First-principles data

Task: estimate the DFT (LDA) result for Ni3RhAl6 (Amm2) (remark: doubtful: it includes the strain energy of another functional's geometry).
Answer: energy of mixing from Ni2Al3 and Rh2Al3 in the I4/mmm structure 11.81 meV/atom